bond-breaking step CH3OH* → CH2OH* + H* on fluorine-precovered rhodium (111), 11.9 F nm⁻², 1.01 nm² cell by harmonic transition-state theory on rev-vdW-DF2 (remark: this method missed its lab check on clean surfaces' barriers; the barrier may be too high, as the path starts above the reactants' lowest state; only an estimate, as no saddle converged) -> log10 of the forward rate constant in s⁻¹ (200 °C) -2.7, log10 of the forward rate constant in s⁻¹ (300 °C) -0.1, log10 of the forward rate constant in s⁻¹ (400 °C) 1.7
the reaction Ru(acac)2(CO)2* + H* → Ru(acac)(CO)2* + Hacac* on Ru(0001), Hacac: acetylacetone (enol), acac: acetylacetonate by harmonic transition-state theory on RPBE//rev-vdW-DF2 (remark: a ligand is bound by another atom than usual; a lower path, on which other bonds change too, may exist; an H atom lies under the surface at this top, so a lower path may exist; only an estimate, as no saddle converged) -> log10 of the backward rate constant in s⁻¹ (300 °C, per site at unit coverages) 4.6
WSi2 (I4/mmm), free-standing 1.14 nm thick (110) film, 5 atomic layers, with 5.6 Cl atoms/nm² adsorbed in an ordered layer on the top face, 300 K, current along [1-1-1] by PBEsol on rescaled r2SCAN geometries (remark: not checked against measurements) -> ballistic conductance per width 7.30 G₀/nm, ballistic conductance per cross-sectional area 0.498 ×10¹⁵ S/m², ratio to the bulk's ballistic conductance per area 2.97, ratio to the bulk's conductivity (at the same constant relaxation time) 1.40, ratio to the clean film's ballistic conductance (along the same crystal direction) 1.11
diamond cubic Si (Fd-3m), Al on Si's site next to Au on Si's site, charge 0, spin 1, about C3v symmetry, nucleus: Si with 4 Si at 2.35 to 2.36 Å, 7.73 Å from the atom with the most spin, mean of 6 alike by PBEsol on HSE06 geometries (remark: the ground state is unsure; the isotropic part lacks core polarization) -> isotropic ²⁹Si hyperfine coupling a -2.69 MHz, axial ²⁹Si hyperfine coupling b (A∥ = a + 2b) -1.00 MHz